DFT results

[DFT-PBEsol] ordered Mg0.125Zn0.875O [Cm, no. 8], +1% uniaxial strain parallel to [100]: longest distance from Mg to its first shell of neighbours = 1.980 Å, mean transverse strain = -0.343 %
[DFT-PBEsol] AlMg10As [Amm2, no. 38], +1.2% uniaxial strain parallel to [010]: longest distance from Mg to its first shell of neighbours = 3.274 Å, mean transverse strain = -0.310 %
[DFT-PBE] Hg3MgGe2Se8 [C2, no. 5], -0.8% (001) biaxial strain: longest distance from Mg to its first shell of neighbours = 2.618 Å, strain normal to the (001) plane = 0.353 %
[DFT-PBEsol] MgZr2O5 [Cmcm], +1.5% biaxial strain in the (001) plane: longest distance from Mg to its first shell of neighbours = 2.251 Å, strain normal to the (001) plane = -1.002 %
[DFT-PBE] ordered Mg0.25Zn0.75O [Cm, no. 8], +3% uniaxial strain parallel to [001]: longest distance from Mg to its first shell of neighbours = 2.005 Å, mean transverse strain = -1.048 %
[DFT (r2SCAN)] SnMg3Se2Te2 [Pmmm, no. 47], +2.25% uniaxial strain parallel to [001]: longest distance from Mg to its first shell of neighbours = 2.985 Å, mean transverse strain = -0.549 %
[DFT-PBEsol] β-NaFeO2-type magnesium silicon nitride: longest distance from Mg to its first shell of neighbours = 2.122 Å
[DFT-PBE] MgZnO2 [Pm], -2.25% biaxial strain in the (001) plane: longest distance from Mg to its first shell of neighbours = 1.989 Å, strain normal to the (001) plane = 2.333 %
[DFT-PBE] MgZn2O3 [Cmc21], +0.8% uniaxial strain along [010]: longest distance from Mg to its first shell of neighbours = 1.997 Å, mean transverse strain = -0.276 %
[DFT-PBEsol] MgBaLi4Si2 [Pmm2, no. 25], -2.4% (100) biaxial strain: longest distance from Mg to its first shell of neighbours = 3.331 Å, strain normal to the (100) plane = 1.088 %
[DFT-PBEsol] ZnMg5O6 [Cmmm, no. 65]: longest distance from Mg to its first shell of neighbours = 2.121 Å
[DFT-PBEsol] Mg2SnGeN4 [Pc], +1% uniaxial strain along [001]: longest distance from Mg to its first shell of neighbours = 2.126 Å, mean transverse strain = -0.280 %
[DFT-PBEsol] ZnCuMg [Imma, no. 74], +1% uniaxial strain parallel to [100]: longest distance from Mg to its first shell of neighbours = 3.097 Å, mean transverse strain = -0.202 %
[DFT-PBEsol] ordered Mg0.5Cd0.5F2 [Cmmm, no. 65], -3% (010) biaxial strain: longest distance from Mg to its first shell of neighbours = 2.028 Å, strain normal to the (010) plane = 1.323 %
[DFT-PBE] MnMgF4 [Cmmm, no. 65], +3% uniaxial strain parallel to [010]: longest distance from Mg to its first shell of neighbours = 2.062 Å, mean transverse strain = -0.428 %
[DFT-PBEsol] ordered Mg0.4Zn0.6O [Imm2, no. 44], -1.5% (001) biaxial strain: longest distance from Mg to its first shell of neighbours = 1.966 Å, strain normal to the (001) plane = 2.285 %